{"formula": "ordered VW0.5Mo0.5", "sg": "Fm-3m", "xc": "PET-OMat-S (machine-learned potential)", "bulk modulus [GPa]": 228}